Calculated properties

Ba on Hf's site in 1T-HfS2 (P-3m1) was studied in r²SCAN+rVV10, where its minimum Ba–S interatomic distance in charge state -2 equals 2.86 angstrom and its Ba off-site displacement, q = -2 equals 0.14 angstrom.